compound  space group  system  functional  result
ordered Mg₀.₂₅Cd₀.₇₅Te  #38  -  r2SCAN + SOC  thermoelectric power of the undoped crystal parallel to the a axis at 900 K -480 μV/K; intrinsic b-axis thermopower at 900 K -510 μV/K; intrinsic Seebeck coefficient along the c axis at 900 K -491 μV/K
LaOPZn  #129  calculated at 300 K  r2SCAN meta-GGA  median mean free path of heat-carrying phonons 30 nm; median vg of heat-carrying phonons 2.4 km s⁻¹; median relaxation time of heat-carrying phonons 13 ps
BaCuS₃Sc  #63  calculated at 600 K  r2SCAN meta-GGA  lattice contribution to the thermal conductivity along a within one grain of size 100 nm 1.8 W m⁻¹ K⁻¹; intragranular κ_lat along the b axis (grain size 100 nm) 0.90 W m⁻¹ K⁻¹; c-axis lattice thermal conductivity of a single 100 nm grain 1.3 W m⁻¹ K⁻¹
KNaNdTaO5  P4/nmm  holes  HSE06 hybrid DFT  S at carrier concentration 1e+18 cm⁻³ and T = 300 K 596 μV/K; S at carrier concentration 1e+19 cm⁻³ and T = 300 K 398 μV/K; S at carrier concentration 1e+20 cm⁻³ and T = 300 K 200 μV/K; S at carrier concentration 1e+21 cm⁻³ and T = 300 K 42 μV/K